Task: estimate the PBE+D3 result for ordered ZnS0.4Se0.4Te0.2 (R3m, No. 160) (remark: doubtful: it includes the strain energy of another functional's geometry).
Answer: energy of formation -0.67 eV/atom

Task: estimate the PET-MAD-S 1.6 (machine-learned potential) result for ordered Lu2In2Al0.5Ga0.5N5 (Pm, No. 6).
Answer: energy of formation -0.93 eV/atom

Task: estimate the PET-MAD-S 1.6 (machine-learned potential) result for BaSrNBr (R3m, No. 160).
Answer: energy of formation -1.56 eV/atom

Q: What does DFT-PBE give for Ta2CuAl (Pmmm, No. 47)?
A: The energy of formation is -0.06 eV/atom.

Q: What does DFT-PBEsol give for ordered Ge0.875Si0.125 (Cm, No. 8)?
A: The energy of formation is 0.00 eV/atom.

Task: estimate the PBEsol+D3(BJ) result for Cu2PI (P3m1, No. 156).
Answer: energy of formation 0.11 eV/atom

Q: What does DFT (LDA) give for ZnO?
A: The energy of formation is -1.72 eV/atom.
Experiment gives it a formation enthalpy of -348 kJ/mol, or -1.803 eV/atom (zincite, 298 K).

Q: What does DFT (r2SCAN) give for MnFeCoGa (F-43m, No. 216) (remark: doubtful: it includes the strain energy of another functional's geometry)?
A: The energy of formation is -0.04 eV/atom.

Task: estimate the SevenNet-0 (machine-learned potential) result for Pt2Si3 (P63/mmc).
Answer: energy of formation -0.54 eV/atom

Task: estimate the PBE+U result for KYCrO4 (Pbcm, No. 57).
Answer: energy of formation -2.72 eV/atom

Q: What does rev-vdW-DF2 give for ordered ZrSe0.75Te1.25 (Pm, No. 6)?
A: The energy of formation is -0.95 eV/atom.

Q: What does DFT (r2SCAN) give for MgCd2ZnO4 (P3m1) (remark: doubtful: it includes the strain energy of another functional's geometry)?
A: The energy of formation is -1.68 eV/atom.

Q: What does PBE+D3(BJ) give for ScIn2P2Sb (P-6m2, No. 187)?
A: The energy of formation is 0.03 eV/atom.

Task: estimate the DFT-PBEsol result for Ge3Si (R3m) (remark: doubtful: it includes the strain energy of another functional's geometry).
Answer: energy of formation 0.01 eV/atom

Q: What does DFT (LDA) give for ordered InSe0.5S0.5 (P-6m2, No. 187)?
A: The energy of formation is -0.54 eV/atom.

Task: estimate the MS2 result for Hf3Mo3Sn2 (R32, No. 155) (remark: doubtful: it includes the strain energy of another functional's geometry).
Answer: energy of formation -0.19 eV/atom

Task: estimate the MACE-MPA-0 (machine-learned potential) result for a nanosheet of LuNbN2Br2.
Answer: energy of formation -1.44 eV/atom

Task: estimate the DFT-PBEsol result for NbMoN2 (P-3m1, No. 164).
Answer: energy of formation -0.92 eV/atom

Q: What does DFT-PBEsol give for TiZrN2 (P-6m2)?
A: The energy of formation is -1.83 eV/atom.

Task: estimate the PET-OMat-S (machine-learned potential) result for Fe3Co2Ni3 (P-4m2, No. 115).
Answer: energy of formation -0.03 eV/atom

Q: What does MACE-MPA-0 (machine-learned potential) give for BaReO3 (P63mc) (remark: doubtful: it relaxed to a cell whose proportions differ from the given one's by over 8%)?
A: The energy of formation is -2.10 eV/atom.

Task: estimate the MACE-MPA-0+D3(BJ) (machine-learned potential) result for ZrSiO4 (P2, No. 3).
Answer: energy of formation -3.10 eV/atom
In the lab, ZrSiO4 (zircon, I41/amd) shows a formation enthalpy of -2034.2 kJ/mol (298 K).

Task: estimate the DFT-PBE result for Pb2AlNbO6 (P4/mmm, No. 123).
Answer: energy of formation -2.15 eV/atom

Q: What does WC give for Ta2WC3 (P-3m1) (remark: doubtful: it includes the strain energy of another functional's geometry)?
A: The energy of formation is -0.39 eV/atom.

Task: estimate the SCAN result for Ca2Mg4AsBi3 (Cm, No. 8) (remark: doubtful: it includes the strain energy of another functional's geometry).
Answer: energy of formation -0.71 eV/atom

Task: estimate the DFT (LDA) result for Li3PSeS3 (Ama2, No. 40) (remark: doubtful: it includes the strain energy of another functional's geometry).
Answer: energy of formation -0.98 eV/atom

Q: What does DFT (LDA) give for LuFeTe3 (Pm-3m, No. 221) (remark: doubtful)?
A: The energy of formation is -0.01 eV/atom.

Q: What does DFT (LDA) give for GaB2N2P (Amm2) (remark: doubtful: it includes the strain energy of another functional's geometry)?
A: The energy of formation is -0.38 eV/atom.

Task: estimate the DFT (r2SCAN) result for HfSiC2 (P3m1, No. 156).
Answer: energy of formation -0.22 eV/atom

Task: estimate the DFT-PBEsol result for Ti3InN4 (Pm-3m, No. 221) (remark: doubtful: it includes the strain energy of another functional's geometry).
Answer: energy of formation -1.37 eV/atom

Task: estimate the DFT-PBEsol result for GaAlS3 (Pmn21, No. 31).
Answer: energy of formation -0.75 eV/atom

Task: estimate the PET-OMat-S (machine-learned potential) result for Ir2Co3AgAl6 (P-3m1, No. 164).
Answer: energy of formation -0.58 eV/atom